According to r²SCAN, tetragonal Mn2GdSi2 (space group I4/mmm, tetragonal) ((001) plane strained biaxially by +1.6%) has a DOS within ~0.2 eV of EF of 0.714 states/eV per atom, a near-EF spin polarization of -18.55 %, a highest spin moment of any atom of 6.777 μB, a strain energy of 6.428 meV atom⁻¹ and a half-trace of the in-plane stress tensor (compression negative) of 3.671 GPa. At the LDA (VWN) level, RhAs (space group P63/mmc) (on the lattice of CoAs) shows a DOS within ~0.2 eV of EF of 0.437 states/eV per atom and an avg. Fermi velocity vF of 7.467 10⁵ m/s.